Computed values

pseudomorphic Co/Ag(100); r²SCAN+rVV10 (remark: this method missed its lab check on wetting; the reference is hcp Co, though this method puts fcc lower); energy per atom to add monolayer 1 from the unstrained bulk metal (negative if it wets) 1.26 eV; energy per atom to add monolayer 2 from the unstrained bulk metal -0.13 eV; energy per atom to add monolayer 3 from the unstrained bulk metal 0.20 eV; change in surface energy from the first monolayer, against the bulk metal 2.42 J/m²
pseudomorphic Os/Pd(110); r²SCAN+rVV10 (remark: this method missed its lab check on wetting; the program warned about an electronic state; the slab's magnetism may be an artefact); energy per atom to add monolayer 1 from the unstrained bulk metal (negative if it wets) 1.89 eV; energy per atom to add monolayer 2 from the unstrained bulk metal -0.25 eV; energy per atom to add monolayer 3 from the unstrained bulk metal 0.36 eV; change in surface energy from the first monolayer, against the bulk metal 2.83 J/m²; binding energy per atom of the first monolayer against free atoms (positive if bound) 6.67 eV; energy per atom to bury the first monolayer under the substrate's top layer -0.86 eV
pseudomorphic Ir on Ta(110); RPBE (remark: the same calculation in r2SCAN+rVV10 missed its lab check on wetting); energy per atom to add monolayer 1 from the unstrained bulk metal (negative if it wets) -0.62 eV; energy per atom to add monolayer 2 from the unstrained bulk metal 0.78 eV; energy per atom to add monolayer 3 from the unstrained bulk metal 0.32 eV; change in surface energy from the first monolayer, against the bulk metal -1.25 J/m²; binding energy per atom of the first monolayer against free atoms (positive if bound) 7.15 eV; energy per atom to bury the first monolayer under the substrate's top layer 0.14 eV
pseudomorphic Cu/Ni(111); rev-vdW-DF2 (remark: the same calculation in r2SCAN+rVV10 missed its lab check on wetting); energy per atom to add monolayer 1 from the unstrained bulk metal (negative if it wets) -0.16 eV; energy per atom to add monolayer 2 from the unstrained bulk metal -0.01 eV; energy per atom to add monolayer 3 from the unstrained bulk metal 0.02 eV; change in surface energy from the first monolayer, against the bulk metal -0.49 J/m²; binding energy per atom of the first monolayer against free atoms (positive if bound) 3.76 eV; energy per atom to bury the first monolayer under the substrate's top layer 0.22 eV
epitaxial Fe film lattice-matched in plane to the bare TiN(100) substrate; PBEsol (remark: the same calculation in r2SCAN+rVV10 missed its lab check on wetting); energy per atom to add monolayer 1 from the unstrained bulk metal (negative if it wets) 1.47 eV; energy per atom to add monolayer 2 from the unstrained bulk metal -0.50 eV; energy per atom to add monolayer 3 from the unstrained bulk metal 0.24 eV; change in surface energy from the first monolayer, against the bulk metal 2.63 J/m²; binding energy per atom of the first monolayer against free atoms (positive if bound) 4.19 eV
pseudomorphic V on clean Ti-terminated TiN(111); r²SCAN+rVV10 (remark: this method missed its lab check on wetting; the slab's magnetism may be an artefact); energy per atom to add monolayer 1 from the unstrained bulk metal (negative if it wets) 0.22 eV; energy per atom to add monolayer 2 from the unstrained bulk metal 0.15 eV; energy per atom to add monolayer 3 from the unstrained bulk metal 0.30 eV; change in surface energy from the first monolayer, against the bulk metal 0.46 J/m²; binding energy per atom of the first monolayer against free atoms (positive if bound) 4.69 eV
pseudomorphic Rh/Pt(100); PBEsol (remark: the same calculation in r2SCAN+rVV10 missed its lab check on wetting); energy per atom to add monolayer 1 from the unstrained bulk metal (negative if it wets) 0.32 eV; energy per atom to add monolayer 2 from the unstrained bulk metal -0.03 eV; energy per atom to add monolayer 3 from the unstrained bulk metal 0.04 eV; change in surface energy from the first monolayer, against the bulk metal 0.67 J/m²; binding energy per atom of the first monolayer against free atoms (positive if bound) 6.35 eV; energy per atom to bury the first monolayer under the substrate's top layer -0.42 eV
pseudomorphic Fe/Re(0001); PBEsol (remark: the same calculation in r2SCAN+rVV10 missed its lab check on wetting; a layer relaxed to another structure in this method); energy per atom to add monolayer 1 from the unstrained bulk metal (negative if it wets) 0.24 eV; energy per atom to add monolayer 2 from the unstrained bulk metal 0.12 eV; change in surface energy from the first monolayer, against the bulk metal 0.60 J/m²; binding energy per atom of the first monolayer against free atoms (positive if bound) 5.41 eV; energy per atom to bury the first monolayer under the substrate's top layer 0.17 eV
pseudomorphic W/Pd(100); r²SCAN+rVV10 (remark: this method missed its lab check on wetting; the slab's magnetism may be an artefact); energy per atom to add monolayer 1 from the unstrained bulk metal (negative if it wets) 1.19 eV; energy per atom to add monolayer 2 from the unstrained bulk metal 0.04 eV; energy per atom to add monolayer 3 from the unstrained bulk metal 0.52 eV; change in surface energy from the first monolayer, against the bulk metal 2.52 J/m²; binding energy per atom of the first monolayer against free atoms (positive if bound) 7.16 eV; energy per atom to bury the first monolayer under the substrate's top layer -1.44 eV
pseudomorphic Os/Mo(110); PBEsol (remark: the same calculation in r2SCAN+rVV10 missed its lab check on wetting); energy per atom to add monolayer 1 from the unstrained bulk metal (negative if it wets) 0.31 eV; energy per atom to add monolayer 2 from the unstrained bulk metal 0.59 eV; energy per atom to add monolayer 3 from the unstrained bulk metal 0.42 eV; change in surface energy from the first monolayer, against the bulk metal 0.72 J/m²; binding energy per atom of the first monolayer against free atoms (positive if bound) 9.15 eV; energy per atom to bury the first monolayer under the substrate's top layer 0.28 eV
pseudomorphic Mo on Pd(111); rev-vdW-DF2 (remark: the same calculation in r2SCAN+rVV10 missed its lab check on wetting); energy per atom to add monolayer 1 from the unstrained bulk metal (negative if it wets) 0.53 eV; energy per atom to add monolayer 2 from the unstrained bulk metal 0.22 eV; energy per atom to add monolayer 3 from the unstrained bulk metal 0.32 eV; change in surface energy from the first monolayer, against the bulk metal 1.27 J/m²; binding energy per atom of the first monolayer against free atoms (positive if bound) 6.23 eV; energy per atom to bury the first monolayer under the substrate's top layer -0.86 eV
pseudomorphic Re/Cu(110); RPBE (remark: the same calculation in r2SCAN+rVV10 missed its lab check on wetting); energy per atom to add monolayer 1 from the unstrained bulk metal (negative if it wets) 2.22 eV; energy per atom to add monolayer 2 from the unstrained bulk metal -0.41 eV; energy per atom to add monolayer 3 from the unstrained bulk metal 0.56 eV; change in surface energy from the first monolayer, against the bulk metal 3.73 J/m²; binding energy per atom of the first monolayer against free atoms (positive if bound) 4.82 eV; energy per atom to bury the first monolayer under the substrate's top layer -0.95 eV
pseudomorphic Ru/Nb(110); r²SCAN+rVV10 (remark: this method missed its lab check on wetting); energy per atom to add monolayer 1 from the unstrained bulk metal (negative if it wets) 0.09 eV; energy per atom to add monolayer 2 from the unstrained bulk metal 0.81 eV; energy per atom to add monolayer 3 from the unstrained bulk metal 0.42 eV; change in surface energy from the first monolayer, against the bulk metal 0.18 J/m²; binding energy per atom of the first monolayer against free atoms (positive if bound) 6.58 eV; energy per atom to bury the first monolayer under the substrate's top layer -0.14 eV
pseudomorphic Zn on bare ZrN(100); RPBE (remark: the same calculation in r2SCAN+rVV10 missed its lab check on wetting); energy per atom to add monolayer 1 from the unstrained bulk metal (negative if it wets) 0.38 eV; change in surface energy from the first monolayer, against the bulk metal 0.59 J/m²; binding energy per atom of the first monolayer against free atoms (positive if bound) 0.36 eV
pseudomorphic Fe/Co(0001); PBEsol (remark: the same calculation in r2SCAN+rVV10 missed its lab check on wetting; a layer relaxed to another structure in this method); energy per atom to add monolayer 1 from the unstrained bulk metal (negative if it wets) 0.21 eV; energy per atom to add monolayer 2 from the unstrained bulk metal 0.15 eV; change in surface energy from the first monolayer, against the bulk metal 0.65 J/m²; binding energy per atom of the first monolayer against free atoms (positive if bound) 5.45 eV; energy per atom to bury the first monolayer under the substrate's top layer -0.03 eV
pseudomorphic V/Co(0001); rev-vdW-DF2 (remark: the same calculation in r2SCAN+rVV10 missed its lab check on wetting); energy per atom to add monolayer 1 from the unstrained bulk metal (negative if it wets) 0.36 eV; energy per atom to add monolayer 2 from the unstrained bulk metal 0.15 eV; energy per atom to add monolayer 3 from the unstrained bulk metal 0.25 eV; change in surface energy from the first monolayer, against the bulk metal 1.08 J/m²
pseudomorphic V on Cu(111); r²SCAN+rVV10 (remark: this method missed its lab check on wetting); energy per atom to add monolayer 1 from the unstrained bulk metal (negative if it wets) 0.82 eV; energy per atom to add monolayer 2 from the unstrained bulk metal 0.07 eV; energy per atom to add monolayer 3 from the unstrained bulk metal 0.18 eV; change in surface energy from the first monolayer, against the bulk metal 2.40 J/m²; binding energy per atom of the first monolayer against free atoms (positive if bound) 4.09 eV; energy per atom to bury the first monolayer under the substrate's top layer -0.35 eV
coherently strained Al on TiN(111) with a full O monolayer where the next N layer would sit; PBEsol (remark: the same calculation in r2SCAN+rVV10 missed its lab check on wetting; an idealized termination); energy per atom to add monolayer 1 from the unstrained bulk metal (negative if it wets) -0.04 eV; energy per atom to add monolayer 2 from the unstrained bulk metal 0.23 eV; energy per atom to add monolayer 3 from the unstrained bulk metal 0.01 eV; change in surface energy from the first monolayer, against the bulk metal -0.08 J/m²; binding energy per atom of the first monolayer against free atoms (positive if bound) 3.85 eV
pseudomorphic Ti on Re(0001); rev-vdW-DF2 (remark: the same calculation in r2SCAN+rVV10 missed its lab check on wetting); energy per atom to add monolayer 1 from the unstrained bulk metal (negative if it wets) -0.34 eV; energy per atom to add monolayer 2 from the unstrained bulk metal 0.09 eV; energy per atom to add monolayer 3 from the unstrained bulk metal 0.11 eV; change in surface energy from the first monolayer, against the bulk metal -0.81 J/m²; binding energy per atom of the first monolayer against free atoms (positive if bound) 5.72 eV; energy per atom to bury the first monolayer under the substrate's top layer 0.07 eV
pseudomorphic Ag/Pt(100); PBEsol (remark: the same calculation in r2SCAN+rVV10 missed its lab check on wetting); energy per atom to add monolayer 1 from the unstrained bulk metal (negative if it wets) -0.50 eV; energy per atom to add monolayer 2 from the unstrained bulk metal -0.02 eV; energy per atom to add monolayer 3 from the unstrained bulk metal 0.00 eV; change in surface energy from the first monolayer, against the bulk metal -1.04 J/m²; binding energy per atom of the first monolayer against free atoms (positive if bound) 3.59 eV; energy per atom to bury the first monolayer under the substrate's top layer 0.63 eV
pseudomorphic Re/Mg(0001); PBEsol (remark: the same calculation in r2SCAN+rVV10 missed its lab check on wetting); energy per atom to add monolayer 1 from the unstrained bulk metal (negative if it wets) 3.33 eV; energy per atom to add monolayer 2 from the unstrained bulk metal -0.38 eV; energy per atom to add monolayer 3 from the unstrained bulk metal 1.01 eV; change in surface energy from the first monolayer, against the bulk metal 6.10 J/m²; binding energy per atom of the first monolayer against free atoms (positive if bound) 5.46 eV; energy per atom to bury the first monolayer under the substrate's top layer -1.29 eV
pseudomorphic Ni on Al(110); rev-vdW-DF2 (remark: the same calculation in r2SCAN+rVV10 missed its lab check on wetting; includes a change of the substrate itself; a form with a torn or sheared substrate is lower); energy per atom to add monolayer 1 from the unstrained bulk metal (negative if it wets) -0.51 eV; energy per atom to add monolayer 2 from the unstrained bulk metal 0.75 eV; change in surface energy from the first monolayer, against the bulk metal -0.71 J/m²; energy per atom to bury the first monolayer under the substrate's top layer -0.13 eV
pseudomorphic Zr film on the bare cubic TaN(100) surface; RPBE (remark: the same calculation in r2SCAN+rVV10 missed its lab check on wetting; depends on the slab's thickness, as the crystal is unstable; a soft, vacancy-free slab, unlike the real crystal; the slab's layers can slide, which moves energies by 0.2 eV); energy per atom to add monolayer 1 from the unstrained bulk metal (negative if it wets) -0.38 eV; energy per atom to add monolayer 2 from the unstrained bulk metal 0.23 eV; change in surface energy from the first monolayer, against the bulk metal -0.64 J/m²; binding energy per atom of the first monolayer against free atoms (positive if bound) 6.04 eV
coherently strained Zr on TiN(111) with a full O monolayer where the next N layer would sit; rev-vdW-DF2 (remark: the same calculation in r2SCAN+rVV10 missed its lab check on wetting; an idealized termination); energy per atom to add monolayer 1 from the unstrained bulk metal (negative if it wets) 0.44 eV; energy per atom to add monolayer 2 from the unstrained bulk metal -0.18 eV; energy per atom to add monolayer 3 from the unstrained bulk metal 0.09 eV; change in surface energy from the first monolayer, against the bulk metal 0.92 J/m²; binding energy per atom of the first monolayer against free atoms (positive if bound) 5.91 eV